Simulation summary

formula  symmetry  system  functional  Δz above the unrelaxed step-edge atoms [Å]  signed horizontal distance from the ideal, unrelaxed step edge (downhill positive) [Å]  d_min(O-Pt) [Å]
platinum (Pt)  Fm-3m  atomic oxygen adsorbed on the (111) surface, vicinal (332) face without reconstruction, 12.8 Å terraces separated by close-packed B ledges (triangular microfacets), one oxygen atom per 8.3 Å of ledge, O occupying an hcp hollow at the ledge and bonding to 1 ledge and 2 terrace Pt  DFT (PBEsol)  1.22  -1.65  2.02